Computed values

Crystal  Symmetry  Case  Method  Remark  Vertical emission energy for radiative electron capture at charge state +2 [eV]  Vertical photoionization energy for electron emission from charge state +1 [eV]
monoclinic HfO2  P21/c  V_O–Nb_Hf complex, on the O site with 3 Hf neighbours at a mean 2.08 Å, net spin 1 μB at charge +2 and 0 μB at charge +1  DD-r2SCAN  a lower electronic state was found; such values missed their lab check  1.49  3.60